{"formula": "4H-SiC", "sg": "P63mc", "case": "N on C's site next to interstitial N, 4H polytype, charge +1, spin 1/2, on the quasi-cubic site of C, about Cs symmetry, nucleus: C with 4 Si at 1.85 to 1.89 Å, 2.77 Å from the atom with the most spin, mean of 2 alike", "xc": "r2SCAN on HSE06 geometries", "remark": "in a test radical the isotropic part was over 25% off the all-electron value", "isotropic ¹³C hyperfine coupling constant [MHz]": 17.1, "¹³C anisotropic hyperfine parameter b (A∥ = a + 2b) [MHz]": 2.85}